{"formula": "AcS", "sg": "Fm3̄m", "xc": "r2SCAN+rVV10", "modulus of elasticity in shear [GPa]": 39, "Young's modulus of elasticity [GPa]": 100}
{"formula": "B₂CN₂", "sg": "P3m1", "xc": "r2SCAN", "modulus of elasticity in shear [GPa]": 424, "Young's modulus of elasticity [GPa]": 940}
{"formula": "SmPt₂Ge₂", "sg": "P4/nmm", "xc": "r2SCAN", "volume per atom [Å³/atom]": 18.7}
{"formula": "ZrSnO₃", "sg": "R3̄", "xc": "r2SCAN", "E_form [eV atom⁻¹]": -2.68}
{"formula": "(001)-oriented SrCa₂CuZn₂Si₃ surface", "sg": "Cmcm", "xc": "LDA", "E_vac − EF [eV]": 2.03}
{"formula": "YAlTe₃", "sg": "Cmc2₁", "xc": "r2SCAN+rVV10", "E_form [eV atom⁻¹]": -1.08}
{"formula": "BaScSi", "sg": "P4/nmm", "xc": "r2SCAN+rVV10", "volume per atom [Å³/atom]": 28.9}
{"formula": "Ca₈O₇(O₂)", "sg": "Immm", "xc": "r2SCAN+rVV10", "net spin moment [μB/atom]": 0.00}
{"formula": "Y₈Ir₂₄B₅", "sg": "Pm3̄m", "xc": "r2SCAN", "modulus of elasticity in shear [GPa]": 126, "Young's modulus of elasticity [GPa]": 322}
{"formula": "La₃₂CTe₂₃", "sg": "I4̄", "xc": "r2SCAN+rVV10", "calculated density [g cm⁻³]": 7.03, "signed distance to the hull of all other phases (positive above) [meV per atom]": 50, "cohesive energy [eV atom⁻¹]": 5.06, "DOS(EF) [per eV per atom]": 0.41}
{"formula": "Lu2NiAl", "sg": "Fm-3m", "case": "(110) surface", "xc": "r2SCAN", "E_vac − EF [eV]": 3.63}
{"formula": "Sr₃Pt₂Sb₂I", "sg": "R3̄m", "xc": "r2SCAN+rVV10", "modulus of elasticity in shear [GPa]": 24, "Young's modulus of elasticity [GPa]": 62}
{"formula": "Sn4TeSe3", "sg": "P213", "case": "(100) surface", "xc": "r2SCAN+rVV10", "ionisation energy [eV]": 4.92}
{"formula": "LiBaAlTe₃", "sg": "Cmcm", "xc": "r2SCAN", "E_form [eV atom⁻¹]": -1.22}
{"formula": "RuOsSi₂", "sg": "P2₁", "xc": "r2SCAN", "calculated electronic band gap [eV]": 0.33}
{"formula": "K₂Th₂O₅", "sg": "Pnna", "xc": "r2SCAN", "calculated density [g cm⁻³]": 5.82, "signed distance to the hull of all other phases (positive above) [meV per atom]": 144, "cohesive energy [eV atom⁻¹]": 6.22}
{"formula": "Ti4NbN5", "sg": "C2/m", "xc": "r2SCAN", "net spin moment [μB/atom]": 0.00}
{"formula": "Hf₂ZrO₆", "sg": "P2₁/c", "case": "oxygen vacancy", "xc": "the study of a defect (r2SCAN, against HSE06's band edges)", "energy of formation of the defect with the Fermi energy at the gap centre, in the growth limit that favours it [eV]": -0.91}
{"formula": "Ba₄ZrO₆", "sg": "R3̄c", "case": "potassium-for-barium substitution", "xc": "the study of a defect (r2SCAN, along one configuration coordinate)", "HR factor of the defect": 24.3, "acceptor-related photoluminescence bandwidth (room temperature) [eV]": 0.59}
{"formula": "Pt₇AuSb₁₆", "sg": "P1̄", "xc": "r2SCAN+rVV10", "DOS(EF) [per eV per atom]": 0.19}
{"formula": "RuRh3", "sg": "Pm-3m", "xc": "r2SCAN", "E_form [eV atom⁻¹]": 0.04}
{"formula": "NaBa7Bi3Te3", "sg": "R3", "xc": "r2SCAN+rVV10", "bulk modulus B0 [GPa]": 27}
{"formula": "Li₃Ti₅Ir₃Pt₂Sn₅", "sg": "I4̄m2", "xc": "r2SCAN+rVV10", "bulk modulus B0 [GPa]": 158}
{"formula": "Y₂Ni₂Si₂I", "sg": "I4/mmm", "xc": "r2SCAN+rVV10", "calculated density [g cm⁻³]": 5.39, "signed distance to the hull of all other phases (positive above) [meV per atom]": 206, "cohesive energy [eV atom⁻¹]": 5.06, "DOS(EF) [per eV per atom]": 0.38}
{"formula": "(010)-oriented ZnGaSnAs₃ surface", "sg": "Imm2", "xc": "r2SCAN+rVV10", "surface energy [J m⁻²]": 0.85}
{"formula": "K2NaCu32Ag6", "sg": "P-3m1", "xc": "r2SCAN", "Wulff-shape surface energy Σγ_hkl A_hkl/ΣA_hkl [J m⁻²]": 0.30, "area fraction of the dominant facet family in the Wulff shape [%]": 80, "equilibrium crystal shape (ECS) flatness": 7.51, "elongation of the Wulff polyhedron": 1, "particle sphericity from the Wulff construction": 0.50, "E_f of a 5 nm nanoparticle [eV atom⁻¹]": 0.131}
{"formula": "CsLa₂RuTe₂", "sg": "P3̄m1", "xc": "r2SCAN", "volume per atom [Å³/atom]": 37.3}
{"formula": "Zr₈Pb₅C₆", "sg": "R3m", "xc": "r2SCAN", "E_form [eV atom⁻¹]": -0.76}
{"formula": "CaInP₁₂ON₂₁", "sg": "P2₁/m", "xc": "r2SCAN+rVV10", "volume per atom [Å³/atom]": 10.7}
{"formula": "FeNiAl₂", "sg": "P4/mmm", "case": "neutral iron vacancy, Fe-rich", "xc": "r2SCAN", "formation energy E_f [eV]": 0.72}
{"formula": "Ag₂Ge₁₃O₂₄", "sg": "Pm", "xc": "r2SCAN", "E_form [eV atom⁻¹]": -1.65}
{"formula": "Li2La3C", "sg": "I4/mmm", "xc": "r2SCAN", "calculated density [g cm⁻³]": 4.34, "signed distance to the hull of all other phases (positive above) [meV per atom]": 168, "cohesive energy [eV atom⁻¹]": 3.71, "DOS(EF) [per eV per atom]": 0.73}